Computed values

We ran r2SCAN on strontium uranate (SrUO4) in Cmmm (temperature: 300) and found that its Λ_50 at 300 K (phonon BTE, r2SCAN) is 15.9 nm.